Computed values

According to HSE06 hybrid DFT, FeS8Ta4 in P63/mmc has a calculated band gap of 0.00 eV.

At the r2SCAN meta-GGA level, Cs2GaH3O14P4 in P21/c shows a density of states effective mass for electrons of 0.51 m_e, a CB effective density of states at 300 K of 9.1e+18 cm⁻³, an energy difference between the first and second conduction bands of 0.35 eV, a hole effective mass of 11 m_e, a m_h* (DOS) of 8.2 m_e and an effective valence band density of states (300 K) of 5.9e+20 cm⁻³.